[r2SCAN on HSE06 geometries] GaAs, vacancy-sulfur pair (V_Ga–S_As), charge -1, spin 1/2, about Cs symmetry, nucleus: As with 4 Ga at 2.45 to 2.50 Å, 4.17 Å from the atom with the most spin, mean of 2 alike: C_Q(⁷⁵As) = 14.8 MHz, local spin population from Voronoi analysis = 0.041 electrons